{"compound": "BaLaZn2Si2", "space_group": "P-3m1, no. 164", "method": "r²SCAN+SOC", "average DOS within approximately ±0.4 eV of the Fermi level [states/eV per atom]": 0.473}
{"compound": "Hf3Ru4Ge", "space_group": "Pmmm, no. 47", "method": "r2SCAN meta-GGA", "unit-cell parameter a [Å]": 3.221, "b [Å]": 4.463, "unit-cell parameter c [Å]": 8.917}
{"compound": "In7AlAs8", "space_group": "I-4m2, no. 119", "system": "Zn on the In site (site 2 of 2), substitution level 1/14", "method": "HSE06 hybrid DFT", "remark": "doubtful: it includes the strain energy of another functional's geometry", "substitution energy [eV]": 0.84}
{"compound": "ADP (H6PNO4)", "space_group": "I-42d, no. 122", "system": "Si on the P site, substitution level 1/4", "method": "r2SCAN meta-GGA", "remark": "doubtful: the cell's symmetry or starting geometry may have kept it from a lower structure", "substitution energy [eV]": 1.19}
{"compound": "TaNb2MoS8", "space_group": "Cm", "system": "neutral Ta-on-Nb antisite (site 2 of 2), 24-atom cell, from the pure elements", "method": "vdW-DF2", "remark": "doubtful: it includes the strain energy of another functional's geometry", "ΔEf [eV]": 0.03}
{"compound": "MgRuIn2", "space_group": "Cmcm", "system": "(110) surface, 9.7 Å film", "method": "SG4", "remark": "doubtful: it includes the strain energy of another functional's geometry", "surface formation energy [J m⁻²]": 1.34}
{"compound": "PdPtGe(10-10) slab", "space_group": "P6_3mc, no. 186", "system": "film thickness 10.6 Å", "method": "r²SCAN+SOC", "remark": "doubtful: it includes the strain energy of another functional's geometry", "surface formation energy [J m⁻²]": 1.75}
{"compound": "Hf3ZrO8", "space_group": "Pm", "system": "P substituting for O (site 2 of 8), 1 in 16", "method": "DFT (PBEsol)", "substitution energy [eV]": 7.86}
{"compound": "MgN6", "space_group": "Fddd, no. 70", "method": "r2SCAN meta-GGA", "remark": "doubtful", "direction-averaged hole mass mh (harmonic mean) [mₑ]": 3.294}
{"compound": "YSeF", "space_group": "P4/nmm, no. 129", "method": "r2SCAN meta-GGA", "electron effective mass [mₑ]": 0.40}
{"compound": "YWN3", "space_group": "Pmc2_1, no. 26", "method": "r2SCAN meta-GGA", "ΔHf [eV per atom]": -1.19}
{"compound": "MoAlN2", "space_group": "P3m1, no. 156", "method": "SevenNet-l3i5 (machine-learned potential)", "stiffness matrix element C44 [GPa]": 39.12, "Poisson's ratio νH in the Hill approximation": 0.379, "polycrystalline longitudinal sound velocity [km s⁻¹]": 7.405, "polycrystalline shear wave velocity [km s⁻¹]": 3.273, "elastic Debye temperature θD [K]": 486.7}
{"compound": "rock-salt YP", "space_group": "Fm-3m, no. 225", "method": "MS-PBEl", "average DOS within approximately ±0.4 eV of the Fermi level [states/eV per atom]": 0.075}
{"compound": "NaLi2LaP2", "space_group": "P-3m1, no. 164", "system": "Cd on the Li site, substitution level 1/18", "method": "HSE06 hybrid DFT", "calculated width of the largest electronic gap close to EF [eV]": 1.151, "calculated energy of the lowest unoccupied state relative to the highest occupied state [eV]": 0.000}
{"compound": "YFe4Ge2", "system": "slab cut parallel to the (100) plane, thickness t ≈ 7 Å", "method": "HSE06 hybrid DFT", "calculated energy gap [eV]": 0.00}
{"compound": "SrLaAuSTe2(010) slab", "space_group": "Cmcm, no. 63", "system": "film thickness 21.6 Å", "method": "HSE06 hybrid DFT", "calculated energy gap [eV]": 1.35}